Calculated properties

[r²SCAN+rVV10] fluorinated (110)-oriented rutile SnO2 with surface F densities of 4.7 nm⁻² (terminal) and 4.7 nm⁻² (bridging), Mo atom (in Cl2MoO2; bonded to 2 O and 2 Cl, and to 2 F of the surface) of reacted MoO2Cl2 (turned into Cl2FMoO2 (with F from the slab, on F and Sn)), at a coverage of 0.78/nm² (remark: other products may be lower): shortest bond length Mo-O = 1.65 Å, longest bond length Mo-O = 1.86 Å, shortest bond length Mo-Cl = 2.29 Å, longest bond length Mo-Cl = 2.31 Å, shortest bond length Mo-F (to the surface) = 1.90 Å, longest bond length Mo-F (to the surface) = 2.51 Å